Simulation summary

Calculations on orthorhombic As1 Ca1 Na1 (#62) with r²SCAN with spin–orbit coupling yield an electronic band gap at the r2SCAN+SOC level of 1.67 eV.
With HSE06, we obtain for CaNi3Ge2 (P63/mmc) a calculated band gap of 0.00 eV.
With r²SCAN, we obtain for the 193Ir nuclear gamma resonance (NGR) spectrum of cubic Ir1 Pd1 Sc1 Zr1 (#216) an Ir IS vs. Ir metal of 2.15 mm/s and an Ir Mössbauer ΔEQ of 0.00 mm/s.
With r²SCAN, we obtain for HoPd2Ge2 (I4/mmm) a Ge quadrupolar coupling magnitude of 19.0 MHz and a highest Ge NQR frequency of 3.17 MHz.
Calculations on monoclinic B5 Li1 Na2 O14 P2 (#11) with r²SCAN shifted to the HSE06 gap yield a long-wavelength index of refraction of 1.50, a high-frequency dielectric constant ε∞ of 2.24, an index of refraction n for 589 nm light of 1.50, a birefringence in the long-wavelength limit of 0.032, a Δn(589 nm) of 0.033 and a V-number of 90.
Calculations on monoclinic Pd4 Sn7 Sr3 (#12) with r²SCAN yield a ħω_p of 3.62 eV, an RMS Fermi velocity of 5.30 ×10⁵ m/s, a ρλ of 21.3 ×10⁻¹⁶ Ω m², a ħω_p,min of 3.19 eV, a max. plasma freq. of 4.20 eV and a resistivity–mean free path product along the best axis of 16.0 ×10⁻¹⁶ Ω m².
Calculations on X2-Lu2SiO5 (C2/c) with r²SCAN yield a m*h,∥c of 1.4 m_0.
Calculations on monoclinic In2 Pd3 Pt4 (#12) with r²SCAN yield a product of resistivity and electron mean free path along the least favourable axis of 14.1 ×10⁻¹⁶ Ω m².
With r²SCAN+rVV10, we obtain for trigonal Ag1 Cs2 I6 La1 (#164) an energy separation between the two highest valence bands of 0.00 eV.
With r²SCAN+rVV10, we obtain for tetragonal Bi3 In1 Pt4 Sr2 (#115) an average volume per atom of 24.6 Å³/atom.
With r²SCAN, we obtain for BaPtGaAl2 (I4mm) a Ga quadrupolar coupling magnitude of 5.41 MHz, a highest Ga NQR frequency of 2.71 MHz, a Vzz(Al) of 1.64 ×10²¹ V/m², an electric field gradient asymmetry η at the aluminum nucleus of 0.07, an Al quadrupolar coupling magnitude of 5.80 MHz and a highest Al NQR frequency of 1.74 MHz.
Calculations on tetragonal Mo2 Ni1 Ti3 (#123) with r²SCAN (remark: metallic, and in good metals electrons carry most of the heat) yield a κel at 300 K from the Wiedemann–Franz relation of 20 W m⁻¹ K⁻¹, a B/G of 5.76, a vl of 5.42 km s⁻¹, a shear-wave speed cs of 2.04 km s⁻¹, a mean sound speed of 2.31 km s⁻¹, a θD of 279 K and a κ_min of 0.87 W m⁻¹ K⁻¹.
With r²SCAN+U, we obtain for trigonal F9 Mg2 Tl3 V1 (#164) a splitting between the top valence band and the next same-spin band of 0.00 eV and a separation of the valence-band edges of the two spin channels of 2.56 eV.
Calculations on orthorhombic Pd3 Pt1 Ti4 (#47) with r²SCAN yield a Bader volume averaged over Ti sites of 10.4 Å^3, a Bader volume averaged over Pd sites of 20.5 Å^3 and a Bader volume averaged over Pt sites of 22.7 Å^3.
Calculations on orthorhombic sodium perchlorate (#63) with r²SCAN with spin–orbit coupling yield an electronic band gap at the r2SCAN+SOC level of 6.63 eV.
With r²SCAN+U+rVV10, we obtain for trigonal Cl6 K1 Mo1 Sr1 (#163) a per-atom electron population of the occupied K(3p) states of 6.0, a VBM-referenced center of mass of the occupied K 3p partial DOS of -11.79 eV, a per-atom electron population of the occupied Mo(4d) states of 4.5, a VBM-referenced center of mass of the occupied Mo 4d partial DOS of -2.43 eV, a per-atom electron population of the occupied Cl(3p) states of 5.6 and a VBM-referenced center of mass of the occupied Cl 3p partial DOS of -2.05 eV.